First-principles data

Within r²SCAN, a (101)-oriented ordered W<sub>0.5</sub>Mo<sub>2.5</sub>Al surface in P-4m2 (terminated by a half-occupied layer of Al, with WMo beneath and, on the other side, terminated by a half-occupied layer of Al, with 2 Mo beneath) is found to have an averaged surface energy E<sub>surf</sub> of 3.06 J/m² and an average isotropic surface stress (positive = tensile) of 3.6 N/m.

a (100)-oriented Sr<sub>2</sub>Bi<sub>3</sub> surface in Pnna (terminated by 2 Bi, with 2 Sr beneath) was studied in r2SCAN+rVV10, where its vacuum work function equals 3.95 eV.